Computed values

Q: What does PBEsol give for Pb₃CdSnTe₅ [R3m] (biaxially strained by +1.6% in the (0001) plane, cell otherwise fixed)?
A: The electron effective mass is 0.12 m0.

Task: estimate the PET-OMat-S (machine-learned potential) result for Pt₂NiAgCo₈ [P2/m] (under uniaxial strain of +1% in the [010] direction).
Answer: E_strain 0.448 meV/atom and uniaxial stress (tension positive) 1.136 GPa